DFT results

Crystal & Space group & Case & Theory & Remark & Result \\
\hline
PrFeSi & P4/nmm & - & r²SCAN & doubtful: the cell isn't fully relaxed & density of states within about 0.2 eV of the Fermi energy 3.830 states/eV per atom; spin polarisation in the vicinity of the Fermi level 88.59 %; largest local spin magnetic moment μ_spin 2.670 μ_B \\
WMo3S2Se6 & Pmm2 & - & GGA-PBEsol & - & calculated largest eigenvalue gap in the neighborhood of the Fermi level 0.788 eV; calculated highest occupied to lowest unoccupied eigenvalue gap 0.788 eV \\
BeCdZn2S4 & Cm & - & GGA-PBEsol & - & calculated largest eigenvalue gap in the neighborhood of the Fermi level 1.963 eV; calculated highest occupied to lowest unoccupied eigenvalue gap 1.963 eV \\
hexagonal Al5Mo & P6322, #182 & vanadium-for-Mo substitution, 1 in 6 & GGA-PBEsol & - & density of states within about 0.4 eV of the Fermi energy 0.234 states/eV per atom \\